DFT results

Formula & Space group & Case & Theory & Result \\
\hline
Ga$_4$Sb$_3$P & P$\bar{4}$3m, No. 215 & - & DFT (PBE) & average volume per atom 27.5 A^3/atom \\
Ga$_2$SeS & - & $\mathrm{V_{Se}}^{0}$ in a sheet, 32-atom supercell & DFT (PBEsol) & calculated largest spacing between adjacent energy levels near the Fermi level 1.150 eV; calculated energy gap between occupied and unoccupied states 1.150 eV \\